Relaxed structures from a DFT study of the reaction CH3OH* → CH3* + OH* on Ir(211) precovered with 1.6 acac per nm²

They can include metastable forms and reference structures, such as a clean host or a free molecule. Learned potentials proposed many of the starting structures, and made any amorphous part.

A slab (C15H21Ir120O6), relaxed in rev-vdW-DF2 with the first 60 atoms held:
162
Lattice="13.643 0 0 -2.7286 13.3674 0 0 0 27.5" pbc="T T F"
Ir 6.822 0 6
Ir -0.273 1.337 6
Ir 6.276 2.674 6
Ir -0.819 4.01 6
Ir 5.73 5.347 6
Ir -1.364 6.684 6
Ir 5.184 8.02 6
Ir -1.91 9.357 6
Ir 4.639 10.694 6
Ir -2.456 12.031 6
Ir 2.183 0.446 6.788
Ir 8.732 1.782 6.788
Ir 1.637 3.119 6.788
Ir 8.186 4.456 6.788
Ir 1.091 5.792 6.788
Ir 7.64 7.129 6.788
Ir 0.546 8.466 6.788
Ir 7.094 9.803 6.788
Ir 0 11.139 6.788
Ir 6.549 12.476 6.788
Ir 11.187 0.891 7.575
Ir 4.093 2.228 7.575
Ir 10.642 3.565 7.575
Ir 3.547 4.901 7.575
Ir 10.096 6.238 7.575
Ir 3.002 7.575 7.575
Ir 9.55 8.912 7.575
Ir 2.456 10.248 7.575
Ir 9.004 11.585 7.575
Ir 1.91 12.922 7.575
Ir 0 0 8.363
Ir 6.549 1.337 8.363
Ir -0.546 2.674 8.363
Ir 6.003 4.01 8.363
Ir -1.091 5.347 8.363
Ir 5.457 6.684 8.363
Ir -1.637 8.02 8.363
Ir 4.912 9.357 8.363
Ir -2.183 10.694 8.363
Ir 4.366 12.031 8.363
Ir 9.004 0.446 9.151
Ir 1.91 1.782 9.151
Ir 8.459 3.119 9.151
Ir 1.364 4.456 9.151
Ir 7.913 5.792 9.151
Ir 0.819 7.129 9.151
Ir 7.367 8.466 9.151
Ir 0.273 9.803 9.151
Ir 6.822 11.139 9.151
Ir -0.273 12.476 9.151
Ir 4.366 0.891 9.938
Ir 10.914 2.228 9.938
Ir 3.82 3.565 9.938
Ir 10.369 4.901 9.938
Ir 3.274 6.238 9.938
Ir 9.823 7.575 9.938
Ir 2.729 8.912 9.938
Ir 9.277 10.248 9.938
Ir 2.183 11.585 9.938
Ir 8.732 12.922 9.938
Ir 13.34 1.328 10.717
Ir 6.247 2.672 10.717
Ir 12.8 4.007 10.712
Ir 5.701 5.343 10.716
Ir 12.253 6.683 10.716
Ir 5.146 8.011 10.719
Ir 11.704 9.357 10.726
Ir 4.613 10.693 10.714
Ir 11.159 12.024 10.718
Ir 4.059 13.36 10.717
Ir 2.154 0.439 11.447
Ir 8.693 1.777 11.455
Ir 1.607 3.117 11.457
Ir 8.162 4.455 11.452
Ir 1.072 5.792 11.451
Ir 7.603 7.121 11.458
Ir 0.521 8.462 11.458
Ir 7.059 9.791 11.461
Ir -0.025 11.139 11.459
Ir 6.523 12.477 11.456
Ir 11.193 0.926 12.297
Ir 4.095 2.223 12.266
Ir 10.64 3.569 12.259
Ir 3.552 4.904 12.301
Ir 10.101 6.238 12.296
Ir 9.567 8.873 12.302
Ir 2.468 10.252 12.28
Ir 9.011 11.581 12.257
Ir 1.913 12.924 12.327
Ir 3.005 7.571 12.352
Ir 6.553 1.328 13.12
Ir -0.538 2.675 13.131
Ir 6.019 4.01 13.121
Ir 12.545 5.347 13.103
Ir 5.454 6.687 13.136
Ir -1.625 8.017 13.137
Ir 4.911 9.355 13.086
Ir -2.179 10.698 13.149
Ir 4.383 12.033 13.11
Ir 10.908 13.363 13.138
Ir 0.245 9.792 13.747
Ir 9.014 0.456 13.791
Ir 1.863 1.758 13.759
Ir 8.422 3.098 13.763
Ir 1.301 4.472 13.765
Ir 7.853 5.806 13.768
Ir 0.807 7.124 13.776
Ir 7.354 8.468 13.784
Ir 6.801 11.135 13.775
Ir -0.304 12.494 13.778
Ir 3.732 3.537 14.539
Ir 10.28 4.878 14.533
Ir 9.174 10.256 14.501
Ir 8.643 12.871 14.503
Ir 4.263 0.891 14.57
Ir 10.842 2.213 14.585
Ir 3.208 6.198 14.565
Ir 9.757 7.569 14.558
Ir 2.112 11.586 14.577
Ir 2.63 8.886 14.651
O 4.242 9.42 16.006
H 6.682 3.345 16.295
H -0.389 4.78 16.284
O 4.708 1.571 16.424
C 4.586 2.93 16.409
O 11.318 2.962 16.398
C 11.166 4.317 16.388
O 1.607 9.367 16.395
C 2.983 11.381 16.523
C 3.215 3.476 16.587
C 9.778 4.824 16.586
O 3.159 5.886 16.634
O 9.701 7.236 16.63
C 4.175 10.557 16.557
C 1.676 10.698 16.558
H 5.818 11.874 16.688
H 5.698 4.748 16.803
H 12.24 6.159 16.792
H 2.49 2.708 16.889
C 5.812 3.658 16.894
H 9.088 4.034 16.908
C 12.373 5.072 16.878
H -0.416 11.014 16.908
H 3.05 12.347 17.033
C 2.975 4.778 17.213
C 9.497 6.121 17.194
C 5.387 11.045 17.281
H 6.137 10.249 17.359
C 0.548 11.286 17.362
H 0.627 12.38 17.416
H 5.999 3.388 17.95
H 12.556 4.805 17.935
H 5.129 11.447 18.272
H 0.578 10.867 18.383
H 7.803 5.882 18.453
H 1.446 4.346 18.631
C 2.446 4.813 18.614
C 8.869 6.152 18.556
H 2.367 5.847 18.97
H 8.931 7.159 18.983
H 9.329 5.413 19.227
H 3.083 4.219 19.287
